DFT results

Task: estimate the r²SCAN+U result for FeIn2TeO8 (Cmmm).
Answer: mean atomic volume 11.8 A^3/atom

Q: What does DFT-r2SCAN give for AuLa₃Sn₃ (C2/m)?
A: The mean atomic volume is 29.4 A^3/atom.

Task: estimate the DFT-r2SCAN result for Sc₂YZn₉ (R3̄m).
Answer: mean atomic volume 16.5 A^3/atom

Q: What does DFT-r2SCAN give for La₃Y (C2/m)?
A: The mean atomic volume is 36.4 A^3/atom.

Q: What does DFT-r2SCAN give for Al₄La₂Pd₃Sn (P4̄m2)?
A: The mean atomic volume is 20.6 A^3/atom.

Q: What does r²SCAN+rVV10 give for CoV2Te6 (C2/m)?
A: The mean atomic volume is 25.0 A^3/atom.

Task: estimate the DFT-r2SCAN result for BiLuO₃ (C2/c).
Answer: mean atomic volume 15.5 A^3/atom

Task: estimate the r²SCAN+U result for Br₈CdNa₂U (P2/m).
Answer: mean atomic volume 32.5 A^3/atom

Q: What does DFT-r2SCAN give for Au₃Ca₄In (Pmm2)?
A: The mean atomic volume is 26.4 A^3/atom.

Q: What does r²SCAN+rVV10 give for RhSTe₂Y₄ (P2/m)?
A: The mean atomic volume is 25.8 A^3/atom.

Q: What does DFT-r2SCAN give for BaGaN₃Th (P2₁/m)?
A: The mean atomic volume is 18.9 A^3/atom.

Q: What does DFT-r2SCAN give for PdPt₅Rh₆ (Immm)?
A: The mean atomic volume is 14.5 A^3/atom.

Q: What does DFT-r2SCAN give for In₂PtRh (P4/mmm)?
A: The mean atomic volume is 17.0 A^3/atom.

Task: estimate the DFT-r2SCAN result for Al₂Nb₂Ti (P4/mbm).
Answer: mean atomic volume 17.0 A^3/atom

Q: What does r²SCAN+rVV10 give for Na₃Sc₃Se₈U (R3̄m)?
A: The mean atomic volume is 24.6 A^3/atom.

Q: What does DFT-r2SCAN give for B₂CaO₆Sr₂ (C2/m)?
A: The mean atomic volume is 12.5 A^3/atom.